DFT results

1. rhombohedral CuZn$_7$Al$_7$GeP$_8$S$_8$ (space group R3m, #160): r2SCANh calculated band gap with spin-orbit coupling 1.45 eV, density 3.37 g/cm³, energy above competing phases 23 meV/atom
2. Zn8RhGe6TaO24 (space group P-1): r2SCANh calculated band gap with spin-orbit coupling 2.57 eV, density 7.12 g/cm³, energy above competing phases 113 meV/atom
3. triclinic ordered Hf$_{0.875}$Zr$_{0.125}$O$_2$ (space group P1, #1): HSE06 calculated band gap with spin-orbit coupling 5.88 eV
4. monoclinic LiCa$_6$LaTi$_8$O$_{24}$ (space group Pm, #6): PBE0 calculated band gap with spin-orbit coupling 4.74 eV, density 4.28 g/cm³, energy above competing phases 12 meV/atom
5. monoclinic Ca$_7$Ta$_{16}$PoO$_{48}$ (space group Pm, #6): r2SCANh calculated band gap with spin-orbit coupling 2.33 eV, density 7.63 g/cm³, energy above competing phases 26 meV/atom
6. monoclinic cadmium iodide Cd$_3$I$_5$ (space group C2/m, #12), temperature: 300, carriers: holes, doping: 19: r2SCAN's bands with HSE06's correction to the gap (with spin-orbit coupling) calculated band gap with spin-orbit coupling 2.64 eV
7. PdTi5Si12O36 (space group C2): r2SCANh calculated band gap with spin-orbit coupling 3.22 eV, density 3.37 g/cm³, energy above competing phases 46 meV/atom
8. cubic magnesium mercury zinc selenide Mg$_{30}$HgZnSe$_{32}$ (space group Pm$\bar{3}$m, #221): HSE06 calculated band gap with spin-orbit coupling 1.64 eV